Calculated properties

Task: estimate the r²SCAN result for an O atom (bonded to 2 Ga and 1 Zn; 2.84 Å from the defect) at an O vacancy holding two H (charge +2; as one H on metal and a hydroxyl; the missing O was bonded to 1 In and 2 Ga; nearest metals Ga at 1.9 Å, In at 2.1 Å, Ga at 2.5 Å, In at 3.1 Å and Ga at 3.5 Å) in amorphous In-Ga-Zn oxide (In:Ga:Zn = 2:3:1) (remark: not checked against measurements; a learned potential made the glass; without the cell's charged background, about 0.2 eV higher per unit of positive charge; with the core hole its sign may differ).
Answer: initial-state O 1s core-level binding energy shift relative to the O average in the defect-free film 0.18 eV and initial-state O 1s core-level binding energy shift relative to the same atom in the defect-free structure 0.15 eV

Q: What does r²SCAN give for an O atom (bonded to 4 In and 1 Zn; 3.61 Å from the defect) at interstitial H (charge -1; as a hydroxyl; nearest metals Ga at 2.3 Å, Zn at 2.4 Å, In at 2.7 Å, Zn at 2.8 Å and In at 2.9 Å) in amorphous mixed oxide of indium, gallium and zinc in the atomic proportions 5:1:3 (remark: not checked against measurements; a learned potential made the glass; it may ionize in a larger cell; metals trap two of the electrons, and in HSE06 such forms are almost never as stable as charge +1; includes a lasting rearrangement of the glass; without the cell's charged background, about 0.2 eV higher per unit of positive charge; with the core hole its sign may differ)?
A: The initial-state O 1s core-level binding energy shift relative to the O average in the defect-free film is -0.03 eV and the initial-state O 1s core-level binding energy shift relative to the same atom in the defect-free structure is 0.04 eV.

Q: What does r²SCAN give for an O atom (bonded to 1 In, 1 Ga and 1 Zn; 2.93 Å from the defect) at interstitial H (charge +1; as a hydroxyl; nearest metals Zn at 2.4 Å, In at 2.6 Å, Zn at 2.8 Å, Ga at 3.2 Å and Ga at 3.4 Å) in amorphous In-Ga-Zn oxide (In:Ga:Zn = 3:2:1) (remark: not checked against measurements; a learned potential made the glass; without the cell's charged background, about 0.2 eV higher per unit of positive charge; with the core hole its sign may differ)?
A: The initial-state O 1s core-level binding energy shift relative to the O average in the defect-free film is -0.16 eV and the initial-state O 1s core-level binding energy shift relative to the same atom in the defect-free structure is 0.21 eV.

Task: estimate the r²SCAN result for an O atom (bonded to 3 In and 1 Zn; 3.70 Å from the defect) at interstitial H (charge +1; as a hydroxyl; nearest metals Zn at 2.5 Å, In at 2.6 Å, In at 2.6 Å, Zn at 2.7 Å and In at 2.8 Å) in a-In-Zn-O (cation ratio In:Zn = 2:1) (remark: not checked against measurements; a learned potential made the glass; without the cell's charged background, about 0.2 eV higher per unit of positive charge; with the core hole its sign may differ).
Answer: initial-state O 1s core-level binding energy shift relative to the O average in the defect-free film -0.03 eV and initial-state O 1s core-level binding energy shift relative to the same atom in the defect-free structure -0.01 eV

Task: estimate the r²SCAN result for an O atom (neighbours Ga at 1.84 Å (which has 4 O), Zn at 1.91 Å (4 O), Zn at 2.02 Å (4 O); 3.53 Å from the defect) at an O vacancy holding one H (charge -1; as H on metal; the missing O was bonded to 4 Zn; nearest metals Zn at 1.6 Å, Zn at 1.8 Å, Zn at 1.8 Å, Zn at 2.5 Å and Zn at 3.4 Å) in a-Ga-Zn-O (cation ratio Ga:Zn = 1:5) (remark: not checked against measurements; a learned potential made the glass; metals trap two of the electrons, and in HSE06 such forms are almost never as stable as charge +1; without the cell's charged background, about 0.2 eV higher per unit of positive charge; with the core hole its sign may differ).
Answer: initial-state O 1s core-level binding energy shift relative to the O average in the defect-free film -0.56 eV and initial-state O 1s core-level binding energy shift relative to the same atom in the defect-free structure -0.74 eV

Task: estimate the r²SCAN result for an O atom (bonded to 4 In; 3.97 Å from the defect) at interstitial H (charge +1; as a hydroxyl; nearest metals In at 2.6 Å, In at 2.7 Å, In at 2.7 Å, In at 2.9 Å and In at 2.9 Å) in am-In₂O₃ (remark: not checked against measurements; a learned potential made the glass; without the cell's charged background, about 0.2 eV higher per unit of positive charge; with the core hole its sign may differ).
Answer: initial-state O 1s core-level binding energy shift relative to the O average in the defect-free film -0.13 eV and initial-state O 1s core-level binding energy shift relative to the same atom in the defect-free structure 0.09 eV

Q: What does r²SCAN give for an O atom (neighbours Ga at 1.86 Å (which has 4 O), Ga at 1.89 Å (4 O), Ga at 1.93 Å (5 O); 2.45 Å from the defect) at interstitial H (charge -1; as H on metal; nearest metals Ga at 1.7 Å, Ga at 1.8 Å, Ga at 2.8 Å, Ga at 3.0 Å and Ga at 3.6 Å) in a-Ga-Zn-O (cation ratio Ga:Zn = 5:1) (remark: not checked against measurements; a learned potential made the glass; usually not the lowest form at this charge; includes a lasting rearrangement of the glass; without the cell's charged background, about 0.2 eV higher per unit of positive charge; with the core hole its sign may differ)?
A: The initial-state O 1s core-level binding energy shift relative to the O average in the defect-free film is -0.35 eV and the initial-state O 1s core-level binding energy shift relative to the same atom in the defect-free structure is -0.62 eV.

Task: estimate the r²SCAN result for an O atom (bonded to 1 Ga and 3 Zn; 2.70 Å from the defect) at interstitial H (charge -1; as a hydroxyl; nearest metals Zn at 2.4 Å, Zn at 2.6 Å, Zn at 2.6 Å, Zn at 2.6 Å and Zn at 2.7 Å) in a-Ga-Zn-O (cation ratio Ga:Zn = 1:2) (remark: not checked against measurements; a learned potential made the glass; metals trap two of the electrons, and in HSE06 such forms are almost never as stable as charge +1; includes a lasting rearrangement of the glass; without the cell's charged background, about 0.2 eV higher per unit of positive charge; with the core hole its sign may differ).
Answer: initial-state O 1s core-level binding energy shift relative to the O average in the defect-free film 0.56 eV and initial-state O 1s core-level binding energy shift relative to the same atom in the defect-free structure -0.08 eV

Task: estimate the r²SCAN result for an O atom (bonded to 3 Ga; 2.59 Å from the defect) at interstitial H (charge -1; as H on metal; nearest metals Ga at 1.8 Å, In at 2.0 Å, In at 2.7 Å, Ga at 3.2 Å and In at 3.4 Å) in a-In-Ga-O (cation ratio In:Ga = 1:2) (remark: not checked against measurements; a learned potential made the glass; usually not the lowest form at this charge; without the cell's charged background, about 0.2 eV higher per unit of positive charge; with the core hole its sign may differ).
Answer: initial-state O 1s core-level binding energy shift relative to the O average in the defect-free film 0.00 eV and initial-state O 1s core-level binding energy shift relative to the same atom in the defect-free structure -0.22 eV

Task: estimate the r²SCAN result for an O atom (bonded to 3 In and 1 Ga; 3.75 Å from the defect) at an O vacancy (charge +2; the missing O was bonded to 2 In and 1 Ga; nearest metals In at 2.0 Å, In at 2.3 Å, Ga at 2.5 Å, In at 3.1 Å and In at 3.4 Å) in amorphous mixed oxide of indium, gallium and zinc in the atomic proportions 2:1:1 (remark: not checked against measurements; a learned potential made the glass; includes a lasting rearrangement of the glass; without the cell's charged background, about 0.2 eV higher per unit of positive charge; with the core hole its sign may differ).
Answer: initial-state O 1s core-level binding energy shift relative to the O average in the defect-free film 0.14 eV and initial-state O 1s core-level binding energy shift relative to the same atom in the defect-free structure 0.01 eV

Q: What does r²SCAN give for an O atom (neighbours Zn at 1.91 Å (which has 4 O), Zn at 1.93 Å (4 O), In at 2.06 Å (5 O)) in amorphous In-Ga-Zn oxide (In:Ga:Zn = 1:1:2) (defect-free, quenched sample 7) (remark: not checked against measurements; a learned potential made the glass)?
A: The initial-state O 1s core-level binding energy shift relative to the O average in the defect-free film is -0.25 eV.

Task: estimate the r²SCAN result for an O atom (bonded to 2 In and 2 Zn; 3.10 Å from the defect) at an O vacancy (charge 0; the missing O was bonded to 1 Ga and 2 Zn; nearest metals Ga at 1.5 Å, Zn at 1.7 Å, Zn at 2.2 Å, Zn at 3.1 Å and Zn at 3.2 Å) in amorphous mixed oxide of indium, gallium and zinc in the atomic proportions 1:1:4 (remark: not checked against measurements; a learned potential made the glass; with the core hole its sign may differ).
Answer: initial-state O 1s core-level binding energy shift relative to the O average in the defect-free film 0.29 eV and initial-state O 1s core-level binding energy shift relative to the same atom in the defect-free structure 0.24 eV